Simulation summary

[r2SCAN] Nb2TiBa2Cs2O10 [Amm2]: net magnetic moment = 0.0 μB/atom
[PBEsol] CoZr3CsP2S2 [R-3m]: net magnetic moment = 0.0 μB/atom
[r2SCAN] CuAg5In2 intermetallic [P4/mmm]: net magnetic moment = 0.0 μB/atom
[r2SCAN] ordered Hf0.5Zr0.5O2 [C2/m]: net magnetic moment = 0.0 μB/atom
[r2SCAN] Ni3Ir2Pt2 [R-3m] (remark: the magnetic order is undecided): net magnetic moment = 0.0 μB/atom
[r2SCAN] strontium tin oxide SrSn3O7 [P-1]: net magnetic moment = 0.0 μB/atom
[r2SCAN+U] Ba10Ni5Ta4O30 [R-3m]: net magnetic moment = 0.0 μB/atom
[r2SCAN+rVV10] potassium copper sulfide KCu3S2 [Fd-3m]: net magnetic moment = 0.0 μB/atom
[r2SCAN+rVV10] cesium manganese selenide CsMnSe2 [P6_222]: net magnetic moment = 0.0 μB/atom
[HSE06] MoZnTeO6 [P2_12_12]: net magnetic moment = 0.0 μB/atom
[r2SCAN+rVV10] calcium cadmium oxide Ca5Cd3O8 [R-3m]: net magnetic moment = 0.0 μB/atom
[r2SCAN] uranium titanium nickel hydride UTiNi2H6 [Amm2] (remark: the magnetic order is undecided): net magnetic moment = 0.0 μB/atom
[r2SCAN] rubidium hafnium nitride RbHf3N4 [P-6m2] (remark: the magnetic order is undecided): net magnetic moment = 0.1 μB/atom
[PBEsol] Ti16Ru15Sb [Fm-3m]: net magnetic moment = 0.0 μB/atom
[r2SCAN+U] lithium manganese oxide Li5Mn11O24 [C2/m] (remark: the magnetic order is undecided): net magnetic moment = 0.7 μB/atom
[r2SCAN] InAgGeS4 [Pna2_1]: net magnetic moment = 0.0 μB/atom